{"compound": "tetragonal Ga₂AgMo", "space_group": "P4/mmm, tetragonal", "method": "HSE06", "bulk elastic modulus [GPa]": 151}
{"compound": "orthorhombic Al₂Mo", "space_group": "Cmmm, orthorhombic", "method": "PBEsol", "bulk elastic modulus [GPa]": 151}
{"compound": "trigonal NbTa₂V₃C₆", "space_group": "P3̄m1, trigonal", "method": "PBEsol", "bulk elastic modulus [GPa]": 324}
{"compound": "trigonal LuNaTe₂", "space_group": "P3̄m1, trigonal", "method": "PET-OMat-S (machine-learned potential)", "bulk elastic modulus [GPa]": 30}
{"compound": "triclinic ordered W₀.₅Mo₀.₅Se₀.₂₅S₁.₇₅", "space_group": "P1, triclinic", "method": "HSE06+D3(BJ)", "bulk elastic modulus [GPa]": 75}
{"compound": "In6NP5", "space_group": "P3m1", "method": "PET-MAD-S 1.6 (machine-learned potential)", "bulk elastic modulus [GPa]": 71}
{"compound": "hexagonal BeKAs", "space_group": "P6̄m2, hexagonal", "method": "MACE-MPA-0 (machine-learned potential)", "bulk elastic modulus [GPa]": 42}
{"compound": "rhombohedral RhCo₃O₈", "space_group": "R3̄m, rhombohedral", "method": "rVV10", "remark": "doubtful", "bulk elastic modulus [GPa]": 82}
{"compound": "tetragonal Ni₃Zr₅", "space_group": "P4/mmm, tetragonal", "method": "EAM (force field)", "bulk elastic modulus [GPa]": 118}
{"compound": "Pt7Ag", "space_group": "Fm-3m", "method": "PBEsol", "bulk elastic modulus [GPa]": 266}
{"compound": "tetragonal LiSr", "space_group": "P4/mmm, tetragonal", "method": "PET-OMAD-S (machine-learned potential)", "bulk elastic modulus [GPa]": 12}
{"compound": "monoclinic HfLaSr₂O₆", "space_group": "C2/m, monoclinic", "method": "PBEsol", "bulk elastic modulus [GPa]": 112}
{"compound": "cubic Ag₃V", "space_group": "Pm3̄m, cubic", "method": "HSE06", "bulk elastic modulus [GPa]": 84}
{"compound": "monoclinic Ca₂Sr₃BaS₆", "space_group": "Cm, monoclinic", "method": "PBEsol", "bulk elastic modulus [GPa]": 54}
{"compound": "tetragonal Al₂CuSc", "space_group": "P4/mmm, tetragonal", "method": "PET-OMat-S (machine-learned potential)", "bulk elastic modulus [GPa]": 91}
{"compound": "cubic AuCaSrAs", "space_group": "F4̄3m, cubic", "method": "PBEsol", "bulk elastic modulus [GPa]": 52}
{"compound": "rhombohedral ordered SnTe₀.₂₅Se₀.₂₅S₁.₅", "space_group": "R3m, rhombohedral", "method": "PBEsol", "bulk elastic modulus [GPa]": 39}
{"compound": "orthorhombic AlLaSe₂", "space_group": "Pmn2₁, orthorhombic", "method": "PET-OMat-S (machine-learned potential)", "bulk elastic modulus [GPa]": 53}
{"compound": "tetragonal ZnK₂SiTe₄", "space_group": "I4̄2m, tetragonal", "method": "N12", "bulk elastic modulus [GPa]": 18}
{"compound": "rhombohedral NbHfC₂", "space_group": "R3m, rhombohedral", "method": "HSE06", "bulk elastic modulus [GPa]": 269}
{"compound": "orthorhombic ordered Ge₀.₅Si₄.₅C", "space_group": "Pmm2, orthorhombic", "method": "GFN1-xTB (tight binding)", "bulk elastic modulus [GPa]": 116}
{"compound": "trigonal Sn₂CdSe₂Te", "space_group": "P3m1, trigonal", "method": "PET-OMAD-S (machine-learned potential)", "bulk elastic modulus [GPa]": 44}
{"compound": "rhombohedral ScAuS₂", "space_group": "R3̄m, rhombohedral", "method": "SG4", "bulk elastic modulus [GPa]": 70}
{"compound": "rhombohedral PbPtF₆", "space_group": "R3̄, rhombohedral", "method": "PBEsol", "bulk elastic modulus [GPa]": 12}